Computed values

1. transition state of the gas-phase oxidative addition TaHCp2 + Si2H6 → TaH(SiH3)2Cp2, singlet pathway: ωB97X-D3(BJ) (remark: spin-contaminated) Si-Si distance (breaking bond) 2.37 Å, Si-Si Mayer bond order (breaking bond) 0.90, Ta-Si distance (shorter forming bond) 3.50 Å, Ta-Si Mayer bond order (shorter forming bond) 0.13, Ta-Si distance (longer forming bond) 3.52 Å, Ta-Si Mayer bond order (longer forming bond) 0.11
2. third TS in breaking the Si-Si bond of the silicon model cluster Si(SiH3)F2-SiH3 with OH⁻ ions in water, no further explicit waters, etchant at 1 mol/L, associative path; at this point: H transfer: B3LYP-D4/C-PCM Si-Si distance (bond to the leaving group) 4.080 Å, magnitude of the imaginary frequency 436 cm-1